DFT results

crystal, symmetry, system, theory, remark, result
amorphous InGaZnO4 (cooled at 270 K/ps), -, "O atom (neighbours In at 2.09 Å (which has 5 O), In at 2.20 Å (6 O), In at 2.36 Å (5 O), In at 2.50 Å (6 O); 3.47 Å from the defect) at an O vacancy holding one H (charge 0; as H on metal; the missing O was bonded to 1 In, 1 Ga and 2 Zn; nearest metals Zn at 1.7 Å, In at 2.1 Å, Ga at 2.3 Å, Zn at 2.4 Å and In at 3.4 Å)", r2SCAN meta-GGA, not checked against measurements; a learned potential made the glass; it may ionize in a larger cell; this form is never the stable one in HSE06, isotropic ¹⁷O hyperfine coupling -45.7 MHz; principal ¹⁷O hyperfine value (smallest in size) -37.5 MHz; principal ¹⁷O hyperfine value (middle in size) -37.7 MHz; principal ¹⁷O hyperfine value (largest in size) -62.0 MHz
amorphous In-Ga-Zn oxide (In:Ga:Zn = 3:1:1), -, "O atom (bonded to 3 In; 2.77 Å from the defect) at an O vacancy holding one H (charge +1; as H on metal; the missing O was bonded to 2 In, 1 Ga and 1 Zn; nearest metals Ga at 1.9 Å, In at 2.4 Å, In at 2.5 Å, Zn at 2.6 Å and In at 3.4 Å)", r2SCAN meta-GGA, "not checked against measurements; a learned potential made the glass; without the cell's charged background, about 0.2 eV higher per unit of positive charge; with the core hole its sign may differ", initial-state O 1s binding-energy shift (relative to its element's mean in the defect-free film) -0.09 eV; initial-state O 1s binding-energy shift (relative to the same atom without the defect) 0.15 eV
"Cu₂O(100) with bridging OH at an areal density of 5.6/nm², standing in for copper's native oxide", -, "HfCl4 adsorbed on a full inhibitor layer of ethanol (bound by EtOH + OH* → C2H5O* + H2O; 5.6 per nm²), less one molecule per cell,, slab cell with a surface area of 1.43 nm²", optB88-vdW//r2SCAN+rVV10, not checked against measurements, molecular adsorption energy (negative if bound) -0.90 eV
formation of Ta(NH)Br* and HBr* from Ta(NH)Br₂* and H* on the nitrogen-terminated (10-11) facet of ε-TaN, -, -, optB88-vdW//rev-vdW-DF2, this method puts whole depositions too far uphill, reaction energy (each species adsorbed separately) 2.61 eV
HfCuGe₂, "P4/nmm, no. 129", crystal structure from r2SCAN, LAK + Boltzmann transport with a constant mean free path, not checked against measurements, "transverse orbital magnetoresistance Δρ/ρ (averaged over three axes, with field times mean free path at 100 T nm) 2.0 %; transverse orbital magnetoresistance Δρ/ρ (averaged over three axes, with field times mean free path at 1000 T nm) 57 %; longitudinal orbital magnetoresistance Δρ/ρ (averaged over three axes, with field times mean free path at 100 T nm) 1.3 %; longitudinal orbital magnetoresistance Δρ/ρ (averaged over three axes, with field times mean free path at 1000 T nm) 30 %"
β-Si₃N₄(0001) with NH₂ and NH coverages of 6.0 and 6.0 nm⁻², -, "band of the symmetric N-C stretch of CH3 bonded to N (mixed with the rock of CH3 bonded to N; one mode per cell) at the reacting site after the step N-H* + SiMe2(NMe2)2 → N-SiMe2(NMe2)* + HNMe2, A_cell = 1.5 nm²", GGA-PBEsol, "not checked against measurements; the product may have lower forms; rough, from few k-points", "infrared intensity (per cell, summed over both in-plane directions) 110 km/mol"
TiSi2, Fddd, "P trapped at a vacancy of Si, P next to 5 Ti and 9 Si, including the vacancy's formation, P taken from PH3 with release of H2, removed Si referred to the pure element", PBEsol on rescaled r2SCAN geometries, not checked against measurements, solution energy (without zero-point energy) -0.55 eV; solution energy (with zero-point energy from r2SCAN) -0.74 eV
Ga interstitial in a-Al₂O₃, -, "charge state q = +2, electron chemical potential at midgap, average over the cells' most stable sites", PBEsol on r2SCAN geometries, not checked against measurements; a learned potential made the glass, solution energy (against bulk Ga) 1.45 eV; solution energy (against a free Ga atom) -1.61 eV
the gas-phase ion-pair formation e⁻ + YCl2(SMe) → YCl(SMe)⁺ + Cl⁻ + e⁻, -, -, CCSD(T)//ωB97X-D3(BJ), not checked against measurements, thermochemical threshold energy at 0 K 8.03 eV
"InP:O (F-43m, [O] = 1.2×10²¹ cm⁻³, 6.25% of the P sublattice)", -, "without spin-orbit coupling, r2SCAN+rVV10 cell size and shape kept as before doping, periodically spaced neutral dopants", r2SCAN meta-GGA, not checked against measurements; its carriers are neither clearly free nor bound; the conduction band edge is ill-defined, shift on doping of the lowest level into which the conduction band edge splits -0.969 eV; spectral weight of the lowest level into which the conduction band edge splits 61 %; shift on doping of the second-lowest level into which the conduction band edge splits 0.872 eV; spectral weight of the second-lowest level into which the conduction band edge splits 28 %; shift on doping of the third-lowest level into which the conduction band edge splits 1.463 eV; spectral weight of the third-lowest level into which the conduction band edge splits 7 %
solid-phase Cr(acac)3 (acac = acetylacetonate), -, "molecular solid, space group: P21/c, formula units per primitive cell: 4", rev-vdW-DF2, this method missed its lab check on differences between like compounds; this functional's sublimation energies depend on the pseudopotentials, static sublimation energy (no vibrations) 142.8 kJ/mol; sublimation enthalpy at 298 K 137.8 kJ/mol; energy to separate the crystal into unrelaxed molecules 151.5 kJ/mol; energy change of a free molecule on relaxing from its shape in the crystal -8.7 kJ/mol
CH₂OH(a) → CHOH(a) + H(a) on the Mo(321) facet, -, -, rev-vdW-DF2, this method missed its lab check, activation barrier from the adsorbed reactant 0.71 eV